- hydroxylated monoclinic HfO₂(-111) surface (2.3 terminal OH/nm², 2.3 bridging OH/nm²), surface Hf atom (bonded to 6 O, and to 2 O of the adsorbate; 1.6 Å below the adsorbate-free surface's top heavy atom) beside the adsorbed product of the step O-Hf(NEtMe)3* + O3 → O-Hf(NEtMe)2(NMeCHMe-OOOH)* (earlier: Hf(NEtMe)4 binds at O-H and loses NEtMe as HNEtMe), adsorbate coverage of 0.76 per nm²: PBEsol ΔSCF on r2SCAN+rVV10 geometries (remark: its lab check passed, but had no case like this; its calibration, in a metal, may not carry over; the product may have lower forms; less sure for a transition metal in a compound) Hf 4f7/2 binding energy (referenced to the vacuum level of the adsorbate-free surface, calibrated to one measured line) 21.21 eV